Calculated properties

the second intermediate in the aqueous cleavage of the Si-H bond of SiH2F-H by water, 3 further explicit waters, in pure water, associative path; at this point: adduct
functional: ωB97M-V/SMD//B3LYP-D4
Si-H Wiberg bond order (bond to the leaving group): 0.89
partial charge on the central Si from IAO population analysis: 1.07 e
partial charge on the leaving hydrogen from intrinsic atomic orbital analysis: -0.23 e
new-bond Si–O Wiberg index: 0.46

first transition state in the aqueous oxidation of the Si-H bond of Si(NH2)3-H (a cluster model of hydrogen-rich nitride or polysilazane) by peracetic acid, 3 further explicit waters, etchant at 1 mol/L, multistep oxidation; at this point: Si-O forms
functional: ωB97M-V/SMD//B3LYP-D4
remark: the vibrations don't confirm a saddle
Si-H Wiberg bond order (bond to the leaving group): 0.82
partial charge on the central Si from IAO population analysis: 1.49 e
partial charge on the leaving hydrogen from intrinsic atomic orbital analysis: -0.21 e
Wiberg bond index of the forming Si–O bond: 0.32